First-principles data

formula; symmetry; case; theory; remark; highest-frequency Γ mode without LO–TO splitting [cm-1]
YNi₂SiP; No. 107; -; HSE06; without LO-TO splitting; 415
CuZn2Al; Pmm2; -; PBEsol; without LO-TO splitting; 290
Mo₃In; No. 123; -; HSE12s; without LO-TO splitting; 295
GaAl₂P₃; No. 119; at 2 GPa; PBEsol; without LO-TO splitting; 458
MgTaN₂; No. 166; -; HSE06; without LO-TO splitting; 713
ScCu4Cd; F-43m; +1.2% biaxial strain in the (110) plane; PET-MAD-S 1.6 (machine-learned potential); without LO-TO splitting; 299
Cr₂Ir; No. 227; -; PBEsol; without LO-TO splitting; 295
CaMgPH; No. 166; +2% biaxial strain in the (11-20) plane, other dimensions held; HSE06; without LO-TO splitting; 1144
SiSn; No. 24; -; r²SCAN; without LO-TO splitting; 439
Hf₂RhAu; No. 123; -; PET-OMAD-S (machine-learned potential); "doubtful: it relaxed to a cell whose proportions differ from the given one's by over 8%; without LO-TO splitting"; 139
WMo3Se8; P-6m2; -; r2SCAN+D3(BJ); without LO-TO splitting; 357
Au₂Al₂S₃Se; No. 5; -; PBEsol; without LO-TO splitting; 420
FrAu2CuSe2; C2/m; -2% uniaxial strain along [010]; PBEsol; without LO-TO splitting; 305
D022 VPt3; I4/mmm; -0.75% uniaxial strain along [110]; MEAM (force field); without LO-TO splitting; 276
monoclinic NiTi; -; +2.4% shear strain between [100] and [010]; MEAM (force field); "doubtful: it relaxed to a cell whose proportions differ from the given one's by over 8%; without LO-TO splitting"; 312
CdSiBr6; R-3; -; r²SCAN; without LO-TO splitting; 297